Calculated properties

compound; method; remark; result
Ag single adatom on wurtzite-structure ZnO (10-10), no adsorbates; r2SCAN+rVV10; the program warned about an electronic state; "shortest adatom–O bond length at the saddle point of the hop with the lowest activation energy 2.42 Å; adatom height at the transition state of the easiest hop, relative to the clean surface's outermost atom 1.47 Å; atoms-in-molecules (AIM) charge at the saddle point of the minimum-barrier hop 0.21 e; Hirshfeld spin moment (absolute value) of the diffusing adatom at the top of the lowest hopping barrier 0.44 μB"
isolated Fe adatom on clean m-HfO2(-111); r2SCAN+rVV10; "the adatom is metastable, as it's lower once it enters or rearranges the surface; functionals disagree on its spin"; "nearest-neighbour distance to O at the preferred adsorption site 1.94 Å; had at the global-minimum site (zero at the clean surface's outermost atom) 0.68 Å; atoms-in-molecules (AIM) charge at the lowest-energy site 0.35 e; abs(ms) of the adatom from Hirshfeld partitioning, lowest-energy adsorption site 3.72 μB"
a single F adatom on bare MgO(100); r2SCAN+rVV10; -; "nearest-neighbour distance to O at the preferred adsorption site 2.09 Å; had at the global-minimum site (zero at the clean surface's outermost atom) 1.56 Å; atoms-in-molecules (AIM) charge at the lowest-energy site -0.72 e; abs(ms) of the adatom from Hirshfeld partitioning, lowest-energy adsorption site 0.26 μB"
a single Al adatom on bare α-Al2O3(0001); r2SCAN+rVV10; -; "shortest adatom–O bond length at the saddle point of the hop with the lowest activation energy 1.93 Å; adatom height at the transition state of the easiest hop, relative to the clean surface's outermost atom 1.36 Å; atoms-in-molecules (AIM) charge at the saddle point of the minimum-barrier hop 1.03 e; Hirshfeld spin moment (absolute value) of the diffusing adatom at the top of the lowest hopping barrier 0.06 μB"
Na single adatom on anatase TiO2 (101), no adsorbates; r2SCAN+rVV10; -; "shortest adatom–O bond length at the saddle point of the hop with the lowest activation energy 2.16 Å; adatom height at the transition state of the easiest hop, relative to the clean surface's outermost atom 1.44 Å; atoms-in-molecules (AIM) charge at the saddle point of the minimum-barrier hop 0.93 e; Hirshfeld spin moment (absolute value) of the diffusing adatom at the top of the lowest hopping barrier 0.00 μB"